Computed values

HSE06 hybrid DFT predicts that Si_C (site 1 of 2) in hexagonal NaLa2C3O9F (P-6m2) (1 out of 9) has a unit cell dimension a of 5.159 Å, a c lattice constant of 8.659 Å, a mean distance between the dopant and its 3 nearest neighbours of 1.561 Å and a volumetric strain based on volume per atom of 2.145 %.